r2SCAN predicts that the (110) face of CaNb2O21P6 [C2/m] has a surface energy of 0.70 J/m².
r2SCAN gives the (102) face of SnIn2ZnSb4 [I-42m] a surface energy of 0.50 J/m².